DFT results

At the HSE06@PBE level, the (11-20) surface of Rb2PtC2 (space group P-3m1) (11.0 Å film) shows an ionization energy of 2.69 eV.